First-principles data

compound  space group  method  bulk modulus [GPa]
NaLiTaVO6  No. 146  PET-MAD-S 1.6 (machine-learned potential)  121